Formula & System & Theory & R(Nb-N_LG) in the reactant, LG = leaving group [Å] & Wiberg-Mayer bond order to the leaving group (total) & Relaxed bond force constant k$_{relaxed}$ for the bond that dissociates [N/m] & Total Bader charge of the departing ligand in the reactant complex [e] & Bond snapping energy (electronic, unrelaxed fragments) [kJ mol⁻¹] \\
\hline
the gas-phase reaction NbCl4(hmds) → NbCl4 + hmds & hmds: bis(trimethylsilyl)amido & PBE0-D3(BJ) & 1.891 & 1.30 & 366 & -0.25 & 477 \\
gas-phase reaction NbO(NEtMe)3 → NbO(NEtMe)2 + NEtMe & - & PBE0-D3(BJ) & 1.992 & 0.93 & 319 & -0.50 & 387 \\
gas-phase reaction NbCl4(NCO) → NbCl4 + NCO & - & PBE0-D3(BJ) & 1.974 & 0.87 & 312 & -0.53 & 383 \\